Calculated properties

B1 Fe1 Sc2 Zn1 in C2/m, monoclinic
functional: GAM
net moment: 0.2 μB/atom